In7Pb2 (P-31m) was studied in HSE12s, where its atomic volume equals 28 A^3/atom.

Within hybrid DFT (HSE06), Hf2Sc9Zr (Immm) (uniaxially strained by -2.25% along [010]) is found to have an atomic volume of 24 A^3/atom.

H2PbRb (C2) was studied in MACE-MPA-0 (machine-learned potential), where its atomic volume equals 30 A^3/atom.

Within SCAN+rVV10, RhTa5 (P4/mmm) (under biaxial strain of -2% in the (001) plane) is found to have an atomic volume of 16 A^3/atom.

InAl6Sb3As4 (C2/m) (at 4 GPa) was studied in DFT (r2SCAN), where its atomic volume equals 20 A^3/atom.

MgTe2Zn (P-4m2) (superlattice period 3 + 3) was studied in DFT (r2SCAN), where its atomic volume equals 31 A^3/atom.

Ag2Al2Mg (C2/m) (at a pressure of 1.5 GPa) was studied in EAM (force field) (remark: doubtful: it relaxed to a cell whose proportions differ from the given one's by over 8%), where its atomic volume equals 18 A^3/atom.

CoPt8 (I4/mmm) (under biaxial strain of +1.5% in the (001) plane) was studied in MEAM (force field), where its atomic volume equals 15 A^3/atom.

Within SG4, Cd4MgTe5 (R3m) (uniaxially strained by +2.25% along [1-100]) is found to have an atomic volume of 34 A^3/atom.

CdZn3Se3Te (Cm) (-3% uniaxial strain along [001]) was studied in hybrid DFT (HSE06), where its atomic volume equals 26 A^3/atom.

Within SevenNet-l3i5+D3(BJ) (machine-learned potential), CsLi2O4RbZn2 (C222) is found to have an atomic volume of 15 A^3/atom.

Within DFT (LDA), HgSc8ZnZr2 (I4/mmm) is found to have an atomic volume of 21 A^3/atom.